First-principles data

At the SevenNet-0 (machine-learned potential) level, GePdPt [P4/nmm] shows an average volume per atom of 16.1 Å³/atom.